Computed values

According to DFT (LDA), Cd2ZnO3 (C2/m, no. 12) has a formation energy of -1.01 eV per atom. At the DFT-PBE level, Ag11CuSn4 (Pmm2) (+1.2% biaxial strain in the (001) plane) shows a mean in-plane stress, positive in tension of 1.171 GPa.